First-principles data

Crystal  Case  Theory  Remark  Bond length Si-H [Å]  Bond length Si-O (to the surface) [Å]  Height above the adsorbate-free surface's top heavy atom [Å]
amorphous SiO2 with 4.1 OH per nm²  Si atom (in SiH3; bonded to 3 H, and to O of the surface) of the adsorbed product of the step O-H* + Si2H6 → O-SiH3* + SiH4, coverage 0.69 per nm²  r2SCAN+rVV10  one small patch, and a learned potential made the glass; the surface is metastable, as it has a lower form; the product may have lower forms  1.48  1.64  0.4